Simulation summary

At the optB88-vdW level, the (001) dihafnium nitride surface (space group Pnnm, no. 58) (slab thickness = 9.6 Å) (remark: doubtful: it includes the strain energy of another functional's geometry) shows a surface formation energy of 2.55 J/m^2.
At the MS1 level, the (100) surface of Ir8Pd (space group I4/mmm) (8.1 Å film) (remark: doubtful: it includes the strain energy of another functional's geometry) shows a surface formation energy of 3.36 J/m^2.